Simulation summary

Formula & Symmetry & System & Theory & Remark & Result & experiment \\
\hline
polar orthorhombic (Pca21) Hf$_{0.5}$Zr$_{0.5}$O$_{2}$ with Mg on 3.12% of the cation sites and compensating vacancies on 1.56% of the O sites & - & fully relaxed Zr$_{16}$Hf$_{15}$MgO$_{63}$ supercell, one special quasi-random structure & HSE06 & not checked against measurements & lattice constant a 5.248 Å; lattice constant b 5.045 Å; lattice constant c 5.082 Å & - \\
In-substituted rutile TiO$_{2}$ with interstitial hydrogen (8-f.u. supercell, 2 In_Ti, 2 H_i) & - & lowest arrangement found, stress-free, space group Ima2, the ideal rutile cell's axes a ≤ b & LDA & not checked against measurements & lattice constant a 4.672 Å; lattice constant b 4.672 Å; lattice constant c 3.025 Å; volume per formula unit 32.98 Å³; largest deviation of a cell angle from 90° 2.8 degrees & - \\
HfO$_{2}$ in the polar orthorhombic Pca2_1 structure with Gd replacing 6.25% and Sc replacing 6.25% of the cations, charge-balanced by vacancies on 3.12% of the O sites & - & fully relaxed Hf$_{28}$Gd$_{2}$Sc$_{2}$O$_{62}$ supercell, one special quasi-random structure & LDA & not checked against measurements & lattice constant a 5.186 Å; lattice constant b 4.994 Å; lattice constant c 5.043 Å & - \\
(Zn, Ti)-codoped GaN in the rocksalt structure (4.17% and 4.17% of cation sites, respectively) & - & fully relaxed Ga$_{44}$Zn$_{2}$Ti$_{2}$N$_{48}$ supercell, one special quasi-random structure & PBEsol & not checked against measurements & lattice constant a 4.227 Å & - \\
LuIr$_{3}$B$_{2}$ & No. 191 & - & PBEsol & the lattice has imaginary phonons at 295 K in one or more functionals & lattice constant a 5.3805 Å; lattice constant c 3.1146 Å & - \\
Sr-site-substituted SrTiO$_{3}$ in the perovskite structure (1 Ba per 4 f.u.) & - & (001)-oriented film under 0% biaxial strain, space group Pm, pseudocubic axes with a ≤ b & LDA & not checked against measurements; for one orientation of the dopants; its symmetry isn't settled & lattice constant a 3.879 Å; lattice constant b 3.879 Å; lattice constant c 3.878 Å; volume per formula unit 58.36 Å³; mean bond angle at the anions that join octahedra 176.8 degrees & - \\
BaPd$_{2}$Sb$_{2}$ & No. 139 & - & r2SCAN & without dispersion, so weakly bound layers or chains may lie too far apart & lattice constant a 4.743 Å; lattice constant c 11.119 Å & a = 4.725, c = 10.772 Å (ThCr2Si2 type) \\
rocksalt-structured Ga$_{0.75}$Sc$_{0.25}$N with substitutional Lu at a cation fraction of 12.5% & - & fully relaxed Ga$_{30}$Sc$_{12}$Lu$_{6}$N$_{48}$ supercell, one special quasi-random structure & r2SCAN & not checked against measurements & lattice constant a 4.383 Å & - \\
Sr-site-substituted SrTiO$_{3}$ in the perovskite structure (3 Ba per 4 f.u.) & - & lowest arrangement found, (111) film at +2% biaxial strain, space group Pm, pseudocubic axes a ≤ b ≤ c & r²SCAN+rVV10 & not checked against measurements; for one orientation of the dopants & lattice constant a 4.010 Å; lattice constant b 4.029 Å; lattice constant c 4.029 Å; volume per formula unit 65.07 Å³; mean bond angle at the anions that join octahedra 170.8 degrees; largest deviation of a cell angle from 90° 1.1 degrees & - \\
CaTiO$_{3}$ (perovskite, 8 f.u.) with Nb-for-Ti substitution (×2) and Ca vacancy (×1) & - & lowest-energy configuration found, zero stress, space group P1, pseudocubic axes with a ≤ b ≤ c & r²SCAN+rVV10 & not checked against measurements & lattice constant a 3.822 Å; lattice constant b 3.827 Å; lattice constant c 3.837 Å; volume per formula unit 56.11 Å³; mean bond angle at the anions that join octahedra 154.1 degrees; largest deviation of a cell angle from 90° 1.1 degrees & - \\
(Ca, Hf)-codoped GaN in the rocksalt structure (4.17% and 4.17% of cation sites, respectively) & - & fully relaxed Ga$_{44}$Ca$_{2}$Hf$_{2}$N$_{48}$ supercell, one special quasi-random structure & LDA & not checked against measurements & lattice constant a 4.229 Å & - \\
wurtzite Al0.67Sc0.33N with Zn on 8.33% of the cation sites and O on 8.33% of the anion sites & - & stress-free, one quasi-random Al28Sc16Zn4N44O4 cell & r²SCAN+rVV10 & not checked against measurements & lattice constant a 3.284 Å; lattice constant c 4.945 Å & - \\